Calculated properties

HSE06 on r2SCAN geometries gives an O vacancy holding one H (charge 0; as H on metal; the missing O was bonded to 2 Ga and 1 Zn; nearest metals Ga at 1.8 Å, Zn at 2.0 Å, Ga at 2.4 Å, Ga at 2.6 Å and Zn at 3.2 Å) in a-GaZnO (Ga:Zn = 2:1) (remark: not checked against measurements; a learned potential made the glass; it may ionize in a larger cell; this form is never the stable one in HSE06) a standard deviation of the whole ESR pattern from In, Ga and H hyperfine splittings of 99.6 mT, a standard deviation of the whole ESR pattern from In, Ga and H hyperfine splittings (without the nucleus that adds most) of 4.7 mT and a participation ratio of the spin (as a share of a cell of about 170 atoms) of 0.035.

HSE06 on r2SCAN geometries predicts that an O vacancy with one H 2.5 Å away (charge 0; as H on metal; the missing O was bonded to 1 In, 1 Ga and 1 Zn; the metals nearest to the vacant site are In at 2.0 Å, Zn at 2.2 Å, In at 2.6 Å, Ga at 3.1 Å and Zn at 3.1 Å) in reduced-density amorphous InGaZnO4 (ρ = 5.24 g cm⁻³) (remark: not checked against measurements; a learned potential made the glass; this form is never the stable one in HSE06) has a standard deviation of the whole ESR pattern from In, Ga and H hyperfine splittings of 440.4 mT, a standard deviation of the whole ESR pattern from In, Ga and H hyperfine splittings (without the nucleus that adds most) of 6.8 mT and a participation ratio of the spin (as a share of a cell of about 170 atoms) of 0.026.

LAK on r2SCAN geometries predicts that an O vacancy holding one H (charge 0; as H on metal; the missing O was bonded to 1 In and 2 Ga; nearest metals Ga at 1.7 Å, In at 2.1 Å, Ga at 2.4 Å, In at 3.0 Å and Ga at 3.6 Å) in amorphous In-Ga oxide (In:Ga = 1:2) (remark: not checked against measurements; a learned potential made the glass; it may ionize in a larger cell; this form is never the stable one in HSE06) has a standard deviation of the whole ESR pattern from In, Ga and H hyperfine splittings of 627.8 mT, a standard deviation of the whole ESR pattern from In, Ga and H hyperfine splittings (without the nucleus that adds most) of 61.6 mT and a participation ratio of the spin (as a share of a cell of about 180 atoms) of 0.030.